DFT results

formula  space group  system  functional  lattice thermal conductivity [W/(m K)]  isotopically pure lattice thermal conductivity [W/(m K)]  lattice thermal conductivity in 100 nm grains [W/(m K)]  lattice thermal diffusivity [mm²/s]  isochoric heat capacity [MJ/(m³ K)]  heat capacity weighted anharmonic linewidth percent of frequency
Li6Sr3Nb2O11  Pmma  at 300 kelvin  r2SCAN  2.3  2.3  2.0  0.84  2.76  4.9
Cs2Rb2ZnAs2  R-3m  at 300 K  r2SCAN+rVV10  0.71  0.71  0.57  0.74  0.96  4.4
chalcopyrite cadmium tin arsenide  -  at 600 kelvin  r2SCAN+rVV10  3.4  3.4  1.8  2.3  1.46  3.1
WMoSe3S  P-6m2  at 600 K  r2SCAN+rVV10  22  24  12  11  2.02  0.53